Calculated properties

Formula & Functional & Remark & Reaction energy relative to isolated adsorbed species, without coadsorbate interactions [eV] \\
\hline
reaction Ru(EtCp)2* → Ru(EtCp)* + (EtCp)* on Ru(10-11) & r2SCAN+rVV10//rev-vdW-DF2 & this method puts whole depositions too far uphill & -3.20 \\
the reaction cyclo[C(CHCH2)CHCHCHCHCH]* + O* → cyclo[C(CHCH)CHCHCHCHCH]* + OH* on Mo(110) & r2SCAN+rVV10//rev-vdW-DF2 & not checked against measurements & 0.84 \\